Calculated properties

Within rev-vdW-DF2, CH3CNCH3 adsorbed on Co/Si-terminated CoSi2(110) is found to have a shortest bond from adsorbate C to surface Si of 1.88 Å, a shortest bond from adsorbate N to surface Si of 1.86 Å, a C-C bond length within the adsorbate of 1.49 Å and a longest C-N bond length within the adsorbate of 1.47 Å.
Within rev-vdW-DF2, cyclo[CCHCHCHCHCH] adsorbed on Si-terminated C54-TiSi2(111) is found to have a shortest bond from adsorbate C to surface Si of 1.90 Å, a shortest bond from adsorbate C to surface Ti of 2.62 Å and a longest C-C bond length within the adsorbate of 1.42 Å.
HCN on the Ni/Si-terminated NiSi(010) surface (b < a < c setting) was studied in rev-vdW-DF2, where its shortest bond from adsorbate C to surface Si equals 1.94 Å, its shortest bond from adsorbate N to surface Si equals 1.76 Å, its C-H bond length within the adsorbate equals 1.10 Å and its C-N bond length within the adsorbate equals 1.28 Å.
the CH3CHCH2 adsorbate on the Si termination of hexagonal MoSi2(10-11) was studied in rev-vdW-DF2, where its shortest bond from adsorbate C to surface Si equals 1.91 Å, its C-H bond length within the adsorbate equals 1.10 Å and its longest C-C bond length within the adsorbate equals 1.54 Å.
Within rev-vdW-DF2, CH2 adsorbed on the Si-terminated TaSi2(10-12) surface (remark: the surface itself rearranges) is found to have a shortest bond from adsorbate C to surface Si of 1.91 Å, a shortest bond from adsorbate C to surface Ta of 2.37 Å, a shortest bond from adsorbate H to surface Ta of 2.15 Å and a longest C-H bond length within the adsorbate of 1.14 Å.
Within rev-vdW-DF2, Ni(CH3N(CH3)CH2CHN(CH3)CH3)Cl2/NiSi2(111) (Si-terminated) (remark: some starts fell apart, so it may be short-lived) is found to have a shortest bond from adsorbate C to surface Si of 2.03 Å, a shortest bond from adsorbate Cl to surface Si of 2.25 Å, a longest Ni-N bond length within the adsorbate of 2.15 Å, a longest C-N bond length within the adsorbate of 1.50 Å, a C-C bond length within the adsorbate of 1.54 Å and a longest Ni-Cl bond length within the adsorbate of 2.37 Å.
Within rev-vdW-DF2, CH3CH(CH3)NC(CH3)NC(CH3)CH3 on the Co/Si-terminated (100) surface of CoSi is found to have a shortest bond from adsorbate C to surface Si of 2.00 Å, a shortest bond from adsorbate N to surface Co of 1.91 Å, a shortest bond from adsorbate N to surface Si of 1.86 Å, a shortest bond from adsorbate H to surface Co of 1.76 Å, a longest C-C bond length within the adsorbate of 1.53 Å and a longest C-N bond length within the adsorbate of 1.49 Å.